First-principles data

fluorinated wurtzite ZnO(101̄0) with 11.9 F/nm², ligand transfer F* + Hacac → acac* + HF, which hands acac to a top Zn atom (originally bonded to 4 F and 1 O), in-plane supercell area: 1.34 nm2 | r2SCAN+rVV10 (remark: the surface is metastable, as it has a lower form) | interatomic O-Zn distance in the activated complex (bond made by the reaction): 1.93 Å | interatomic H-F distance in the activated complex (bond made by the reaction): 1.25 Å | r(H-O) at the TS, bond broken: 1.10 Å | F-Zn interatomic distance at the saddle point, shorter of two bonds the reaction breaks: 1.95 Å | F–Zn distance at the saddle point, longer of two bonds broken by the reaction: 2.55 Å | lower limit of the imaginary vibrational frequency at the transition state: 50 cm^-1